First-principles data

We ran HSE06 on CdCs4As2 in R-3m and found that its formation energy from the elements is -0.5 eV per atom.
We ran r2SCAN+rVV10 on Pb2SrTe3 in P-3m1 and found that its formation energy from the elements is -1.0 eV per atom.
We ran SOGGA on MoGe2 in Pnma (remark: doubtful: it includes the strain energy of another functional's geometry) and found that its formation energy from the elements is -0.3 eV per atom.
We ran PET-OMat-S (machine-learned potential) on AlAgIrNb in P42/mmc and found that its formation energy from the elements is -0.2 eV per atom.